Compound, System, Functional, Closest bonding distance of adsorbate C to surface Ru [Å]
"1,3-dimethylimidazol-2-ylidene adsorbed on bare Ru(0001)", "coverage 0.99 per nm², intact", rev-vdW-DF2, 2.12